DFT results

compound  system  functional  remark  initial-state O 1s core-level shift (CLS) from the mean O binding energy in the defect-free film [eV]  O 1s binding energy shift in the initial-state approximation, relative to the same atom without the defect [eV]
amorphous Ga-Zn oxide (Ga:Zn = 2:1)  O atom (bonded to 2 Ga and 1 Zn; 3.36 Å from the defect) (the higher in shift of 2 such) at an O vacancy with two H 3.4 and 5.8 Å away (charge +2; as one H on metal and a hydroxyl; the missing O was bonded to 2 Ga and 1 Zn; the metals nearest to the vacant site are Ga at 1.7 Å, Ga at 2.0 Å, Zn at 2.2 Å, Ga at 3.3 Å and Zn at 3.4 Å)  r2SCAN meta-GGA  not checked against measurements; a learned potential made the glass; includes a lasting rearrangement of the glass; without the cell's charged background, about 0.2 eV higher per unit of positive charge; with the core hole its sign may differ  0.25  0.26
amorphous In-Zn oxide (In:Zn = 1:5)  O atom (bonded to 4 Zn; 3.32 Å from the defect) at interstitial H (charge -1; as H on metal; nearest metals Zn at 1.7 Å, Zn at 1.7 Å, Zn at 1.9 Å, Zn at 3.1 Å and Zn at 3.2 Å)  r2SCAN meta-GGA  not checked against measurements; a learned potential made the glass; usually not the lowest form at this charge; without the cell's charged background, about 0.2 eV higher per unit of positive charge; with the core hole its sign may differ  0.45  0.35
amorphous InGaZnO_x (In/Ga/Zn molar ratio 1/4/1)  O atom (bonded to 1 In and 2 Ga; 3.29 Å from the defect) at an O vacancy holding one H (charge -1; as H on metal; the missing O was bonded to 2 Ga and 1 Zn; nearest metals Ga at 1.5 Å, Ga at 1.5 Å, Zn at 2.1 Å, Zn at 3.5 Å and Zn at 3.6 Å)  r2SCAN meta-GGA  not checked against measurements; a learned potential made the glass; metals trap two of the electrons, and in HSE06 such forms are almost never as stable as charge +1; without the cell's charged background, about 0.2 eV higher per unit of positive charge; with the core hole its sign may differ  -0.03  -0.13
amorphous Ga-Zn oxide (Ga:Zn = 1:1)  O atom (bonded to 2 Ga and 1 Zn; 3.49 Å from the defect) at interstitial H (charge +1; as a hydroxyl; nearest metals Ga at 2.4 Å, Ga at 2.5 Å, Zn at 2.8 Å, Zn at 2.8 Å and Ga at 3.0 Å)  r2SCAN meta-GGA  not checked against measurements; a learned potential made the glass; without the cell's charged background, about 0.2 eV higher per unit of positive charge; with the core hole its sign may differ  0.01  0.12
amorphous In-Ga-Zn oxide (In:Ga:Zn = 3:2:1)  O atom (bonded to 1 In, 1 Ga and 2 Zn; 2.80 Å from the defect) at interstitial H (charge +1; as a hydroxyl; nearest metals Ga at 2.4 Å, Zn at 2.4 Å, Zn at 2.6 Å, In at 2.6 Å and In at 2.7 Å)  r2SCAN meta-GGA  not checked against measurements; a learned potential made the glass; without the cell's charged background, about 0.2 eV higher per unit of positive charge; with the core hole its sign may differ  0.27  0.06
amorphous InGaZnO_x (In/Ga/Zn molar ratio 2/1/2)  O atom (bonded to 1 In, 1 Ga and 2 Zn; 2.92 Å from the defect) at an O vacancy holding one H (charge -1; as H on metal; the missing O was bonded to 3 In and 1 Zn; nearest metals In at 1.8 Å, In at 2.2 Å, Zn at 2.2 Å, In at 2.3 Å and Zn at 3.7 Å)  r2SCAN meta-GGA  not checked against measurements; a learned potential made the glass; it may ionize in a larger cell; metals trap two of the electrons, and in HSE06 such forms are almost never as stable as charge +1; without the cell's charged background, about 0.2 eV higher per unit of positive charge; with the core hole its sign may differ  0.29  -0.14
indium gallium oxide (amorphous, 3 In per 1 Ga)  O atom (bonded to 4 In; 3.59 Å from the defect) at an O vacancy holding two H (charge +2; as one H on metal and a hydroxyl; the missing O was bonded to 3 In and 1 Ga; nearest metals Ga at 2.0 Å, In at 2.1 Å, In at 2.2 Å, In at 2.4 Å and In at 3.6 Å)  r2SCAN meta-GGA  not checked against measurements; a learned potential made the glass; without the cell's charged background, about 0.2 eV higher per unit of positive charge; with the core hole its sign may differ  -0.07  0.12
amorphous Ga-Zn oxide (Ga:Zn = 1:5)  O atom (bonded to 4 Zn; 2.97 Å from the defect) at an O vacancy (charge +2; the missing O was bonded to 5 Zn; nearest metals Zn at 2.3 Å, Zn at 2.3 Å, Zn at 2.4 Å, Zn at 2.6 Å and Zn at 2.7 Å)  r2SCAN meta-GGA  not checked against measurements; a learned potential made the glass; includes a lasting rearrangement of the glass; without the cell's charged background, about 0.2 eV higher per unit of positive charge; with the core hole its sign may differ  -0.03  0.00
indium gallium oxide (amorphous, 2 In per 1 Ga)  O atom (bonded to 2 In and 2 Ga; 2.44 Å from the defect) at an O vacancy with one H 2.8 Å away (charge -1; as H on metal; the missing O was bonded to 2 In and 2 Ga; the metals nearest to the vacant site are In at 1.8 Å, Ga at 1.9 Å, In at 2.2 Å, Ga at 2.5 Å and Ga at 3.6 Å)  r2SCAN meta-GGA  not checked against measurements; a learned potential made the glass; metals trap two of the electrons, and in HSE06 such forms are almost never as stable as charge +1; includes a lasting rearrangement of the glass; without the cell's charged background, about 0.2 eV higher per unit of positive charge; with the core hole its sign may differ  0.00  0.07
amorphous In<sub>2</sub>O<sub>3</sub> (a-In<sub>2</sub>O<sub>3</sub>)  O atom (bonded to 4 In; 2.99 Å from the defect) at an O vacancy (charge 0; the missing O was bonded to 4 In; nearest metals In at 2.0 Å, In at 2.1 Å, In at 2.3 Å, In at 2.8 Å and In at 3.4 Å)  r2SCAN meta-GGA  not checked against measurements; a learned potential made the glass; the structure isn't a minimum in HSE06; it may ionize in a larger cell; with the core hole its sign may differ  0.19  0.22
amorphous InGaZnO_x (In/Ga/Zn molar ratio 2/3/1)  O atom (bonded to 1 In and 1 Ga; 2.59 Å from the defect) at an O vacancy with one H 2.5 Å away (charge -1; as H on metal; the missing O was bonded to 2 Ga and 1 Zn; the metals nearest to the vacant site are Ga at 1.4 Å, Zn at 1.6 Å, Ga at 2.9 Å, Ga at 3.4 Å and Zn at 3.4 Å)  r2SCAN meta-GGA  not checked against measurements; a learned potential made the glass; metals trap two of the electrons, and in HSE06 such forms are almost never as stable as charge +1; without the cell's charged background, about 0.2 eV higher per unit of positive charge; with the core hole its sign may differ  -0.99  0.02
gallium zinc oxide (amorphous, 1 Ga per 2 Zn)  O atom (bonded to 1 Ga and 2 Zn; 3.27 Å from the defect) at an O vacancy holding one H (charge -1; as H on metal; the missing O was bonded to 4 Zn; nearest metals Zn at 1.7 Å, Zn at 2.0 Å, Zn at 2.3 Å, Zn at 2.7 Å and Zn at 3.3 Å)  r2SCAN meta-GGA  not checked against measurements; a learned potential made the glass; it may ionize in a larger cell; metals trap two of the electrons, and in HSE06 such forms are almost never as stable as charge +1; includes a lasting rearrangement of the glass; without the cell's charged background, about 0.2 eV higher per unit of positive charge; with the core hole its sign may differ  -0.23  -0.08